HSE06 ΔSCF on r2SCAN geometries predicts that an O atom (neighbours Ga at 1.84 Å (which has 4 O), Zn at 1.99 Å (4 O), In at 2.11 Å (5 O), In at 2.61 Å (4 O); 3.28 Å from the defect) at an O vacancy with one H 2.6 Å away (charge -1; as H on metal; the missing O was bonded to 2 In and 2 Zn; the metals nearest to the vacant site are In at 1.6 Å, In at 2.0 Å, Zn at 2.2 Å, Zn at 2.3 Å and Ga at 3.4 Å) in low-density a-InGaZnO4 model with ρ = 5.24 g·cm⁻³ (remark: not checked against measurements; a learned potential made the glass; metals trap two of the electrons, and in HSE06 such forms are almost never as stable as charge +1; without the cell's charged background, about 0.2 eV higher per unit of positive charge) has a core-level O 1s binding-energy shift (relative to its element's mean in the defect-free film) of -0.48 eV.
r2SCAN ΔSCF predicts that an O atom (of a hydroxyl; neighbours Zn at 2.10 Å (which has 4 O), In at 2.15 Å (5 O), In at 2.23 Å (5 O); H at 1.016 and 2.27 Å; 1.02 Å from the defect) at two interstitial H from a split H2 (charge 0; as one H on metal and a hydroxyl; the metals nearest to either H are Zn at 1.8 Å, In at 2.0 Å, Zn at 2.5 Å, In at 2.6 Å and In at 2.6 Å) in amorphous oxide of In and Zn in the atomic ratio 2:1 (remark: a learned potential made the glass) has a core-level O 1s binding-energy shift (relative to its element's mean in the defect-free film) of 1.99 eV.
HSE06 ΔSCF on r2SCAN geometries predicts that Cd on In's site next to O on P's site in zinc-blende InP [F-43m] (charge 0, atom: O with 3 In at 2.24 Å and 1 Cd at 2.69 Å, part of the defect) (remark: such values missed their lab check; HSE06 may give another structure; one k-point can split like atoms by about 0.3 eV) has a core-level O 1s binding-energy shift (relative to O on P's site at charge +1) of -0.50 eV.
HSE06 ΔSCF gives an O atom (bonded to 2 Si at 1.62 to 1.65 Å with an angle of 139°; 4.0 Å from the defect's centre; at the interface) at a Si dangling bond (backed by three Si, a centre of the Pb family) (charge +1; 2.0 Å into the Si from the interface) in a stack of SiO2 on Si(111) (model 2) (remark: atoms' shifts narrowly missed their lab check; one small model of the interface) a core-level O 1s binding-energy shift (relative to the same atom without the defect) of 0.35 eV.
r2SCAN ΔSCF predicts that an O atom (neighbours Ga at 1.92 Å (which has 4 O), Ga at 1.94 Å (4 O), Ga at 2.02 Å (4 O), Zn at 2.05 Å (4 O); 3.96 Å from the defect) at an O vacancy (charge +2; the missing O was bonded to 2 Ga and 1 Zn; nearest metals Ga at 2.0 Å, Ga at 2.1 Å, Zn at 2.5 Å, Ga at 3.3 Å and Ga at 3.4 Å) in amorphous Ga-Zn oxide (Ga:Zn = 1:1) (remark: not checked against measurements; a learned potential made the glass; without the cell's charged background, about 0.2 eV higher per unit of positive charge) has a core-level O 1s binding-energy shift (relative to its element's mean in the defect-free film) of 1.00 eV.
PBEsol ΔSCF on HSE06 geometries predicts that an O atom (bonded to 3 Al at 1.88 to 1.95 Å and 1 Zn at 2.22 Å; 5.1 Å from the defect's centre; 0.6 Å into the amorphous Al2O3 from the interface) at an O vacancy (charge 0; 1.0 Å into the amorphous InGaZn4O7 from the interface) in a stack of all-amorphous Al2O3-on-InGaZn4O7 stack (remark: atoms' shifts narrowly missed their lab check; one small model of the interface; includes a wider rearrangement of the stack; atoms move off their sites) has a core-level O 1s binding-energy shift (relative to the mean line inside the amorphous Al2O3 without the defect) of 1.40 eV, an initial-state part of the O 1s shift (relative to the mean line inside the amorphous Al2O3 without the defect) of 1.89 eV and a final-state (screening) part of the O 1s shift (relative to the mean line inside the amorphous Al2O3 without the defect) of -0.49 eV.
r2SCAN ΔSCF gives a defect pair of silicon-site antimony and an oxygen interstitial in zinc-blende Si0.5Ge0.5 (an ordered alloy, charge -1, atom: O with 2 Si at 1.75 to 1.76 Å, part of the defect) (remark: such values missed their lab check; one k-point can split like atoms by about 0.3 eV) a core-level O 1s binding-energy shift (relative to interstitial O at charge 0) of -1.00 eV, an initial-state part of the O 1s shift (relative to interstitial O at charge 0) of -0.63 eV and a final-state (screening) part of the O 1s shift (relative to interstitial O at charge 0) of -0.37 eV.
LAK ΔSCF on r2SCAN geometries predicts that an O atom (neighbours Zn at 1.95 Å (which has 4 O), In at 2.12 Å (4 O), In at 2.15 Å (4 O), Zn at 2.26 Å (4 O); 2.56 Å from the defect) at an O vacancy (charge 0; the missing O was bonded to 1 In, 1 Ga and 2 Zn; nearest metals Ga at 1.6 Å, Zn at 1.7 Å, In at 2.1 Å, Zn at 2.6 Å and Ga at 3.3 Å) in amorphous multicomponent oxide with In, Ga and Zn cations in a mole ratio of 1:1:4 (remark: not checked against measurements; a learned potential made the glass) has a core-level O 1s binding-energy shift (relative to its element's mean in the defect-free film) of 0.65 eV.
HSE06 ΔSCF on r2SCAN+rVV10 geometries gives an O atom (in C3H8O2V; bonded to V) of the adsorbed product of the step O-VO(OiPr)2* → O-VHO(OiPr)* + Me2C=O (earlier: VO(OiPr)3 binds at O-H and loses OiPr as iPrOH) on α-cristobalite SiO2(101) with 4.9 single silanols per nm² (coverage 0.61 per nm²) (remark: not checked against measurements; the product may have lower forms) a core-level O 1s binding-energy shift (relative to O bonded to V in gaseous VO(OiPr)3) of 0.46 eV.
HSE06 ΔSCF on r2SCAN geometries predicts that the O atom (of those within 4 Å) whose 1s level changes most at an O vacancy (charge +2) in amorphous Ga2O3 (remark: not checked against measurements; a learned potential made the glass; without the cell's charged background, about 0.2 eV higher per unit of positive charge; some sites aren't minima in HSE06; some sites include a lasting rearrangement of the glass) has a core-level O 1s binding-energy shift (relative to its element's mean in the defect-free film, mean over 39 sites) of 0.35 eV, a core-level O 1s binding-energy shift (relative to its element's mean in the defect-free film, lowest of 39 sites) of -1.19 eV, a core-level O 1s binding-energy shift (relative to its element's mean in the defect-free film, highest of 39 sites) of 1.18 eV, a core-level O 1s binding-energy shift (relative to its element's mean in the defect-free film, mean over the 34 sites where it's bonded to 3 Ga) of 0.43 eV and a core-level O 1s binding-energy shift (relative to its element's mean in the defect-free film, mean over the 3 sites where it's bonded to 4 Ga) of 0.36 eV.
HSE06 ΔSCF on r2SCAN+rVV10 geometries predicts that a surface O atom (bonded to 3 La, and to Hf of the adsorbate; 0.2 Å above the adsorbate-free surface's top heavy atom) beside intact adsorbed Hf(NMe2)4 on clean (0001) surface of hexagonal La2O3 (adsorption density 0.83 nm⁻²) (remark: its lab check passed, but had no case like this; the substrate's O line converged slowly; a little less sure, as it converged slowly) has a core-level O 1s binding-energy shift (relative to the substrate's own line) of 0.72 eV.
r2SCAN ΔSCF on HSE06 geometries gives an O atom (bonded to 3 Ga at 1.88 to 1.97 Å; 4.8 Å from the defect's centre; 1.4 Å into the β-Ga2O3 from the interface) at an O vacancy (charge 0; 6.0 Å into the β-Ga2O3 from the interface) in a stack of amorphous Al2O3 on β-Ga2O3(-201) (remark: atoms' shifts narrowly missed their lab check; one small model of the interface; the glass has partly ordered) a core-level O 1s binding-energy shift (relative to the same atom without the defect) of -0.05 eV.